Calculated properties

Compound  Case  Functional  Result
Al1 N1  Al-site Zr, in the q = +1 charge state  HSE06  on-site force constant of Zr (softest direction) 25.2 eV/Å²; on-site force constant of Zr (intermediate direction) 32.7 eV/Å²; on-site force constant of Zr (stiffest direction) 32.7 eV/Å²
Mg1 O1  Mg-site Zr, in the q = +2 charge state  PBEsol  on-site force constant of Zr (in any direction) 26.7 eV/Å²